| Crystal | Symmetry | Case | Method | Result |
|---|---|---|---|---|
| BiCl4K | - | sheet | DFT (PBEsol) | mean nearest-neighbour (NN) spacing 2.759 Å; out-of-plane distance between the outermost atoms 3.005 Å; a 4.161 Å; b lattice parameter 7.919 Å; ⟨d_NN⟩ (K site, 6-fold coordination) 3.120 Å |
| ordered Ge0.25Si0.75 | P-4m2, no. 115 | +3.6% biaxial strain parallel to (100), zero out-of-plane strain | WC | calculated electronic band gap 0.16 eV |